HSE06+D3 predicts that CH4N2S in P21/c (under 8 GPa) has a reciprocal of the direction-averaged inverse hole effective mass of 1.439 m_0.
DFT-r2SCAN predicts that I4MgNa2 in Cmmm has a reciprocal of the direction-averaged inverse hole effective mass of 0.858 m_0.
rMS-RPBEl gives Si in C2/m a reciprocal of the direction-averaged inverse hole effective mass of 0.276 m_0. As measured, Si (Fd-3m) has a hole mass of 0.49 m_e (300 K).
DFT-PBEsol gives Tl2GeSe3 in P-1 (-1.5% biaxial strain in the (001) plane) (remark: doubtful) a reciprocal of the direction-averaged inverse hole effective mass of 0.770 m_0.